Crystal, Symmetry, Theory, Colour CIELAB (L*), Colour CIELAB (a*), Colour CIELAB (b*), Colour CIELAB (C*)
Ba2MgPd2, C2/m, r²SCAN, 73, 0.00, 4, 4
FeRh₅Pd₂, No. 139, r²SCAN, 90, 1, 2, 2
AgAu₂Zn₂, No. 12, r²SCAN, 88, 2, 4, 5
Hf₆C₂ON₃, No. 12, r²SCAN, 89, -4, 18, 19
HfAuZn₂, No. 63, r²SCAN, 79, -2, 1, 2
Sc2Ag3Zn4, P-3m1, r²SCAN, 78, -1, 10, 10
La₂ScAl, No. 11, r²SCAN, 81, 0.00, 0.00, 0.00
CaLa₂HfP₄, No. 10, r²SCAN, 66, 0.00, 3, 3
CuMn₅S₈, No. 216, r²SCAN, 63, 5, -4, 6
Er₄RhIn, No. 216, r²SCAN, 75, 0.00, -8, 8
ScIr₄Ge₂, No. 136, r²SCAN, 80, -1, 2, 2
SrNi₄B, No. 191, r²SCAN, 79, 0.00, 3, 3
LaGa2Ge2, I4/mmm, r²SCAN, 84, 1, 0.00, 1
CaPdCu2Ga4, R-3m, r²SCAN, 79, 4, 9, 10
Ti₄N, No. 221, r²SCAN, 75, 6, -4, 7
NiPd₂Te₄, No. 12, r²SCAN, 85, 0.00, 7, 7